First-principles data

Task: estimate the r2SCAN+rVV10 result for the F-43m BN(110)/Fm-3m TiN(100) interface (remark: carriers leaked into the film; an idealized interface; this method failed its lab check).
Answer: inverse interface capacitance with relaxed ions -1.5 m²/F and added equivalent oxide thickness with relaxed ions -0.5 Å

Q: What does r2SCAN+rVV10 give for the P-1 HfZrO4(110)/Fm-3m Au(100) interface (remark: an idealized interface; this method failed its lab check)?
A: The inverse interface capacitance with relaxed ions is 1.2 m²/F and the added equivalent oxide thickness with relaxed ions is 0.4 Å.

Task: estimate the r2SCAN+rVV10 result for the Fm-3m BaF2(111)/P-6m2 WN(0001) interface (remark: an idealized interface; this method failed its lab check).
Answer: inverse interface capacitance with relaxed ions -0.6 m²/F and added equivalent oxide thickness with relaxed ions -0.2 Å

Task: estimate the r2SCAN+rVV10 result for the P42/nmc HfO2(001) (distorted by relaxation)/Fm-3m NbN(100) interface (remark: an idealized interface; this method failed its lab check).
Answer: inverse interface capacitance with relaxed ions 0.1 m²/F and added equivalent oxide thickness with relaxed ions 0.0 Å

Q: What does r2SCAN+rVV10 give for P3121 GeO2(10-10) on Im-3m Nb(110) (remark: an idealized interface; this method failed its lab check)?
A: The inverse interface capacitance with relaxed ions is -1.2 m²/F and the added equivalent oxide thickness with relaxed ions is -0.4 Å.

Q: What does r2SCAN+rVV10 give for the I-42m Zr3GeO8(001)/Fm-3m NbN(100) interface (remark: carriers leaked into the film; an idealized interface; this method failed its lab check)?
A: The inverse interface capacitance with relaxed ions is -1.8 m²/F and the added equivalent oxide thickness with relaxed ions is -0.6 Å.

Task: estimate the r2SCAN+rVV10 result for the Fd-3m C(110)/P42/mnm IrO2(100) interface, which rearranged (remark: an idealized interface; this method failed its lab check).
Answer: inverse interface capacitance with relaxed ions -1.1 m²/F and added equivalent oxide thickness with relaxed ions -0.4 Å

Task: estimate the r2SCAN+rVV10 result for the Fm-3m SrF2(111)/Pm-3m RuAl(111) interface (remark: an idealized interface; this method failed its lab check).
Answer: inverse interface capacitance with relaxed ions -1.2 m²/F and added equivalent oxide thickness with relaxed ions -0.4 Å

Task: estimate the r2SCAN+rVV10 result for the R-3c Al2O3(0001)/Fm-3m Rh(111) interface (remark: an idealized interface; this method failed its lab check).
Answer: inverse interface capacitance with relaxed ions -1.3 m²/F and added equivalent oxide thickness with relaxed ions -0.5 Å

Q: What does r2SCAN+rVV10 give for the Pm-3m LaAlO3(110) (distorted by relaxation)/P42/mnm RuO2(100) interface (remark: an idealized interface; this method failed its lab check)?
A: The inverse interface capacitance with relaxed ions is 1.2 m²/F and the added equivalent oxide thickness with relaxed ions is 0.4 Å.

Task: estimate the r2SCAN+rVV10 result for the P4/nmm LaOCl(001)/Pm-3m NiAl(110) interface (remark: an idealized interface; this method failed its lab check).
Answer: inverse interface capacitance with relaxed ions 2.9 m²/F and added equivalent oxide thickness with relaxed ions 1.0 Å

Q: What does r2SCAN+rVV10 give for Pnma YF3(111) on Im-3m Ta(110) (remark: an idealized interface; this method failed its lab check)?
A: The inverse interface capacitance with relaxed ions is -0.3 m²/F and the added equivalent oxide thickness with relaxed ions is -0.1 Å.

Q: What does r2SCAN+rVV10 give for Fd-3m La2Zr2O7(110) on Im-3m W(110) (remark: an idealized interface; this method failed its lab check)?
A: The inverse interface capacitance with relaxed ions is 0.6 m²/F and the added equivalent oxide thickness with relaxed ions is 0.2 Å.

Task: estimate the r2SCAN+rVV10 result for the Fm-3m CaF2(111)/Fm-3m CoSi2(111) interface (remark: an idealized interface; this method failed its lab check).
Answer: inverse interface capacitance with relaxed ions -5.4 m²/F and added equivalent oxide thickness with relaxed ions -1.9 Å

Task: estimate the r2SCAN+rVV10 result for Cmc21 Si2N2O(110) on Pnma NiSi(001) (remark: an idealized interface; this method failed its lab check).
Answer: inverse interface capacitance with relaxed ions 0.0 m²/F and added equivalent oxide thickness with relaxed ions 0.0 Å

Task: estimate the r2SCAN+rVV10 result for Pnma YScO3(001) on Fm-3m Ag(110) (remark: an idealized interface; this method failed its lab check).
Answer: inverse interface capacitance with relaxed ions -0.4 m²/F and added equivalent oxide thickness with relaxed ions -0.1 Å

Task: estimate the r2SCAN+rVV10 result for the P63/m Si3N4(0001)/Im-3m Mo(111) interface (remark: an idealized interface; this method failed its lab check).
Answer: inverse interface capacitance with relaxed ions -0.6 m²/F and added equivalent oxide thickness with relaxed ions -0.2 Å

Task: estimate the r2SCAN+rVV10 result for the I41/amd ZrSiO4(110)/P42/mnm RuO2(100) interface (remark: an idealized interface; this method failed its lab check).
Answer: inverse interface capacitance with relaxed ions 0.5 m²/F and added equivalent oxide thickness with relaxed ions 0.2 Å

Task: estimate the r2SCAN+rVV10 result for the P42/nmc ZrO2(001)/Fm-3m ZrN(100) interface (remark: carriers leaked into the film; an idealized interface; this method failed its lab check).
Answer: inverse interface capacitance with relaxed ions -1.0 m²/F and added equivalent oxide thickness with relaxed ions -0.4 Å

Q: What does r2SCAN+rVV10 give for the Pnma SrHfO3(010)/P-6m2 WC(10-10) interface (remark: an idealized interface; this method failed its lab check)?
A: The inverse interface capacitance with relaxed ions is -0.6 m²/F and the added equivalent oxide thickness with relaxed ions is -0.2 Å.

Task: estimate the r2SCAN+rVV10 result for R-3m YOF(0001) on Fm-3m Al(100) (remark: an idealized interface; this method failed its lab check).
Answer: inverse interface capacitance with relaxed ions 1.6 m²/F and added equivalent oxide thickness with relaxed ions 0.6 Å

Task: estimate the r2SCAN+rVV10 result for the P63mc AlN(11-20)/P63mc MoN(11-20) interface (remark: an idealized interface; this method failed its lab check).
Answer: inverse interface capacitance with relaxed ions -0.2 m²/F and added equivalent oxide thickness with relaxed ions -0.1 Å

Task: estimate the r2SCAN+rVV10 result for Pbam PbZrO3(001), distorted by relaxation, on Pm-3m FeCo(110) (remark: it rests on a soft mode; an idealized interface; this method failed its lab check).
Answer: inverse interface capacitance with relaxed ions 0.6 m²/F and added equivalent oxide thickness with relaxed ions 0.2 Å

Task: estimate the r2SCAN+rVV10 result for the Fm-3m MgO(100)/P-6m2 WN(10-10) interface (remark: an idealized interface; this method failed its lab check).
Answer: inverse interface capacitance with relaxed ions -3.7 m²/F and added equivalent oxide thickness with relaxed ions -1.3 Å